DFT results

## a free-standing (011) film of 8 cation layers cut from polar orthorhombic (Pca21) Hf0.5Zr0.5O2, polar axis c, Hf and Zr in alternate planes, with 4 H2O taken up on each face and 1 × (H⁺ taken off on the positive face and H⁺ added on the negative face) per 37 Å² cell
r²SCAN+rVV10 results
remark: not checked against measurements; some molecules are loosely bound and turn easily; sensitive to the arrangement of H; the k-mesh can miss a band edge
ionization energy of the negative polar surface: 6.37 eV
EA of the positively polarized surface: 1.91 eV
P− surface electron affinity: 1.73 eV

## antipolar Pbca HfO2 (001) slab in vacuum (6 cation layers), indexed on a 10.0 × 5.2 × 5.0 Å cell, bare, doped with 1 Al for Hf and 1 interstitial H per 52 Å² cell, dopants in the second cation layer
r²SCAN+rVV10 results
remark: not checked against measurements; includes a lasting rearrangement of the host; includes a move of the H to the surface; the k-mesh can miss a band edge
ionisation potential of the dopant-side surface: 6.07 eV
ionisation energy of the far face: 7.09 eV
electron affinity (EA) at the face closest to the dopants: 2.03 eV
electron affinity of the far surface: 3.05 eV
calculated band gap (counting any surface states): 4.04 eV